DFT results

DFT-PBEsol run on KSrSCl (space group R3m) finished: arithmetic mean of the Voigt and Reuss shear moduli = 16.00 GPa, VRH Young's modulus = 40.16 GPa, elastic stiffness constant C11 = 53.92 GPa, elastic stiffness constant C12 = 17.51 GPa, elastic stiffness constant C13 = 17.09 GPa